Task: estimate the vdW-DF2 result for Ir6Pt4NiPd (P-1) (remark: doubtful: it includes the strain energy of another functional's geometry).
Answer: enthalpy of mixing ΔH_mix from the C2/m end members Ir3Pt2Ni and Ir3Pt2Pd 3.116 meV/atom